| crystal | case | theory | remark | uncorrected oxygen removal energy at the stoichiometric interface with respect to O2 at 0 K [eV per O removed] |
|---|---|---|---|---|
| ferroelectric o-phase (Pca21) Hf0.5Zr0.5O2 (001) layer between two grounded W (110) contacts | 8 cation planes thick, ordered alloy, bcc W strained to fit the film, abrupt single-domain model, polarization counted from cubic fluorite, with 1/6 O removed for each outermost cation at its top interface, polarized toward the top interface | PBEsol on r2SCAN+rVV10 geometries | not checked against measurements; includes any change in the interface's reconstruction | 4.54 |
| (001)-oriented polar orthorhombic Hf0.5Zr0.5O2 (space group Pca2_1) between short-circuited titanium-terminated TiN(111) electrodes | 8 cation planes thick, ordered alloy, rock-salt TiN strained to fit the film, abrupt single-domain model, polarization counted from cubic fluorite, with 1 O removed for each outermost cation at its top interface, polarized away from the top interface | r2SCAN+rVV10 | not checked against measurements; an energy is sensitive to spin; the film became distorted at an interface; the reference film became distorted at an interface; includes any change in the interface's reconstruction | 5.74 |
| ferroelectric o-phase (Pca21) Hf0.5Zr0.5O2 (001) layer between two grounded Mo (110) contacts | 8 cation planes thick, ordered alloy, bcc Mo strained to fit the film, abrupt single-domain model, polarization counted from cubic fluorite, with 1/6 O removed for each outermost cation at its top interface, polarized toward the top interface | RPBE on r2SCAN+rVV10 geometries | not checked against measurements; includes any change in the interface's reconstruction | 3.54 |
| ferroelectric o-phase (Pca21) Hf0.5Zr0.5O2 (111) layer between two grounded Ru (0001) contacts | 6 cation planes thick, ordered alloy, hcp Ru strained to fit the film, abrupt single-domain model, polarization counted from cubic fluorite, with 1 O removed for each outermost cation at its top interface, polarized toward the top interface | LDA on r2SCAN+rVV10 geometries | not checked against measurements; includes any change in the interface's reconstruction | 4.51 |